Calculated properties

Calculations on Ga2Si2O7 (#14) with r2SCAN+rVV10 yield a cell volume per atom of 10.8 Å³ per atom.
With r²SCAN, we obtain for the (20-1) Ag2HgSnTe2S2 surface (#5) (remark: perhaps lowered by a distortion) an E_surf of 0.29 J/m2.
With r²SCAN, we obtain for Zr4SiN2 (#63) a net magnetic moment μ of 0.00 μ_B/atom.
With r²SCAN, we obtain for the (11-26) surface of Ta2CrB6 (P6/mmm) an E_surf of 2.20 J/m2.
With isotropic Eliashberg theory in r2SCAN, we obtain for Ca2NiPd2 (#71) a superconducting critical temperature Tc (isotropic Migdal–Eliashberg, r2SCAN) of 0.0 K.
With HSE, we obtain for PaTaO5 (#57) a calculated bandgap energy of 4.16 eV.
Calculations on CuGaSnS4 (#82) with Boltzmann equation in r2SCAN yield a fractional contribution of intermode tunnelling to κph at T = 300 K from the phonon Boltzmann equation in r2SCAN of 0.74 %, a lattice thermal conductivity anisotropy κ_max/κ_min at 300 K (r2SCAN) of 1.34, a lowest directional κL at 300 K (r2SCAN) of 8.95 W/m·K, a r2SCAN average phonon linewidth-to-frequency ratio at 300 K of 1.4 % and a lattice thermal conductivity (κxx + κyy + κzz)/3 at 300 K (r2SCAN, BTE) of 9.96 W/m·K.
With r2SCAN+rVV10, we obtain for ordered CdSnSb1.5P0.5 (#5) a volumetric mass density of 5.59 g/cm3, an energy above the convex hull of competing phases of 17 meV per atom and a crystal binding energy relative to isolated atoms of 2.73 eV per atom.
With HSE, we obtain for BiIn3S6 (#11) a calculated smallest direct band-gap energy Eg,dir of 2.38 eV.
With HSE, we obtain for Y3PdO (#62) (temperature: 300) a 4ph share of the total scattering rate of heat-carrying phonons at 300 K (HSE06 phonon BTE) of 7.0 % and a phonon mean free path at which the normalized cumulative κL reaches 0.5 (BTE with HSE06, T = 300 K) of 18.9 nm.
Calculations on YScO3 (Pnma) (element: O, hole: whole) with r2SCAN, with a whole hole yield an O K-edge E0 (first inflection, FCH) of 532.0 eV, an O K-edge first-peak energy with a full core hole of 532.7 eV, a cross-section σ at the first oxygen K-edge NEXAFS peak with a full 1s hole of 1.019 Mb and an O K-edge XAS energy at maximum intensity, E_max (FCH) of 535.6 eV.
Calculations on YbNi4P2 (P42/mnm) with r²SCAN yield a formation energy per atom of -0.82 eV per atom.
With r²SCAN, we obtain for Sr2PdSi3 (P6/mmm) a bulk modulus of 69 GPa.
Calculations on Ruddlesden-Popper barium orthostannate (#139) with Boltzmann equation in r2SCAN yield a fractional contribution of intermode tunnelling to κph at T = 300 K from the phonon Boltzmann equation in r2SCAN of 3.45 %, a κph anisotropy ratio (max/min, 300 K, r2SCAN-BTE) of 1.33, a lowest directional κL at 300 K (r2SCAN) of 5.01 W/m·K, a mean relative phonon linewidth at 300 K (BTE, r2SCAN) of 2.33 % and a lattice thermal conductivity (κxx + κyy + κzz)/3 at 300 K (r2SCAN, BTE) of 6.11 W/m·K.
Calculations on 3R beta-CuSCN (R3m) with r2SCAN+rVV10 with independent particles and HSE06's gap, at 589 nm yield a birefringence at 589 nm (if below the direct band gap) of 0.714 and an index of refraction at λ = 589 nm (if hν is below the direct bandgap) of 2.25.
Calculations on La2HgS4 (#12) with r²SCAN yield a r2SCAN-BTE κl ∥ a at 300 K of 2.85 W/m·K, a κph(300 K) parallel to b from the Peierls–Boltzmann equation at the r²SCAN level of 3.04 W/m·K, a lattice thermal conductivity κL in the c direction at 300 K from the phonon BTE with the r2SCAN functional of 2.92 W/m·K, a phonon mean-free-path at a normalised accumulated thermal conductivity of 0.5 at 300 K (Peierls–Boltzmann equation, r²SCAN) of 73.9 nm, a mean κ_lat at 300 K with no phonon–isotope scattering (r2SCAN phonon BTE) of 2.73 W/m·K and a four-phonon (4ph) share of scattering among the phonons responsible for heat transport at 300 K from the Peierls–Boltzmann equation in r2SCAN of 8.9 %.
Calculations on TiV3 (#129) with r²SCAN yield a cell volume per atom of 14.4 Å³ per atom.
Calculations on Y2CSe (P63/mmc) (temperature: 300) with Boltzmann equation in r2SCAN yield a directionally averaged lattice contribution to the thermal conductivity at 300 K (DFT, r2SCAN) of 8.4 W/m·K, a minimum over directions of the lattice thermal conductivity κl at 300 K from r2SCAN Boltzmann transport of 7.99 W/m·K, a κph anisotropy ratio (max/min, 300 K, r2SCAN-BTE) of 1.08, a mean relative phonon linewidth at 300 K (BTE, r2SCAN) of 1.76 % and a fractional contribution of intermode tunnelling to κph at T = 300 K from the phonon Boltzmann equation in r2SCAN of 2.02 %.
With r2SCAN+rVV10, we obtain for the (11-2) TlAgCd2Se4 surface (#8) an E_surf of 0.46 J/m2.
Calculations on AlSbSe3 (Cmc21) with HSE06+D3 yield a calculated smallest direct band-gap energy Eg,dir of 2.04 eV, a volumetric mass density of 4.91 g/cm3 and an energy above the convex hull of competing phases of 59 meV per atom.
With r²SCAN, we obtain for the (11-1) Ho2Ir2Si surface (#15) a vacuum work function of 3.37 eV.
When GdAlO3 (Pnma) is measured, the ordered moment is 6.1 μB (for Gd, below 0.83 of the Néel temperature, neutron diffraction). Calculations on gadolinium aluminate perovskite (#62) with r²SCAN yield a largest atom-resolved magnetic moment of 6.86 μB, a μ0M of 0.00 T and an energy change from FM to the most stable non-FM ordering of -2 meV per magnetic atom.
Calculations on ZnGa2GeN4 (#31) with r2SCAN+rVV10 yield a formation energy per atom of -0.56 eV per atom.
Calculations on ordered Bi2Se1.5S1.5 (#160) with HSE06+D3 yield a net magnetic moment μ of 0.00 μ_B/atom.
Calculations on Y6Pt2C (#12) (temperature: 300) with HSE (remark: without scattering by electrons or spins, k-mesh untested; metallic, and in good metals electrons carry most of the heat; the lattice part leaves out scattering by electrons, so may be too high) yield a BTE-calculated κ_latt in the direction of easiest heat flow at 300 K (DFT-HSE06) of 2.49 W/m·K, a mean phonon thermal conductivity κph at 300 K for isotopically pure material (Boltzmann transport, HSE06) of 2.06 W/m·K, an a-axis lattice thermal conductivity at 300 K (BTE, HSE06) of 1.94 W/m·K, a lattice thermal conductivity along the b axis at 300 K from the Boltzmann transport equation with HSE06 of 2.49 W/m·K and a c-axis lattice thermal conductivity at 300 K from the Boltzmann transport equation with HSE06 of 1.76 W/m·K.
Calculations on LiCuIn2Se4 (#82) with r²SCAN yield a formation energy per atom of -0.80 eV per atom.
With r2SCAN+rVV10, we obtain for Sr2ZnS3 (#62) a highest principal lattice thermal conductivity (LTC) at 300 K from an r2SCAN phonon BTE calculation of 3.58 W/m·K.
Calculations on VNi15Al4 (P4/mmm) with r²SCAN yield a TDDFT absorption depth at 30.4 nm of 18.7 nm, a TDDFT absorption depth at 58.4 nm of 10.6 nm, a reflectivity at 30.4 nm (TDDFT) of 0.79 % and a reflectivity at 58.4 nm (TDDFT) of 9.1 %.
With r²SCAN, we obtain for the (211) Mg4CuIn surface (#97) an E_surf of 0.70 J/m2.
Calculations on BiAuSe (#29) with derived from AMSET without the carriers' screening of phonons (r2SCAN's bands fitted to HSE06's, with spin-orbit coupling), and from the phonons' Boltzmann equation (r2SCAN+D4) yield a dimensionless figure of merit at 600 K, optimised over electron concentration, with the phonon thermal conductivity scaled from 300 K of 1.204.
With r²SCAN, we obtain for the (001) surface of Ca2HfO4 (P42/ncm) an E_surf of 1.11 J/m2.
With r2SCANh, we obtain for MgBe2Te3 (#9) an ion-clamped dielectric constant of 6.05, a frequency of the lowest Γ-point optical mode of 59 cm⁻¹ and a highest phonon frequency at Γ with the non-analytical term correction of 470 cm⁻¹.